Calculated properties

the initial TS of Ge–Si bond oxidation in GeH(OH)2–SiH3 (SiGe cluster model) by ClO⁻ in aqueous solution (3 further explicit waters, etchant at 1 mol/L, multistep oxidation; at this point: Si-O forms) was studied in B3LYP-D4/C-PCM, where its Ge–Si distance to the leaving group equals 2.414 angstrom and its imag. freq. (abs. value) equals 61 cm⁻¹.
Within B3LYP-D4/C-PCM, the third transition state in the aqueous oxidation of the Ge-Si bond of GeH2(SiH3)-SiH3 (a cluster model of SiGe) by HO2⁻ (4 further explicit waters, etchant at 1 mol/L, multistep oxidation; at this point: Ge-O forms, O-O breaks and H transfer) is found to have a Ge–Si distance to the leaving group of 3.033 angstrom, an imag. freq. (abs. value) of 88 cm⁻¹, a germanium–oxygen separation along the forming bond of 3.053 angstrom and an angle between the forming bond and the leaving-group bond of 33 degrees.